Ta2Cu3Ge in P63/mmc was studied in r²SCAN, where its ε_1 at 633 nm equals -3.4 and its imaginary part of the dielectric constant at a wavelength of 633 nm equals 18.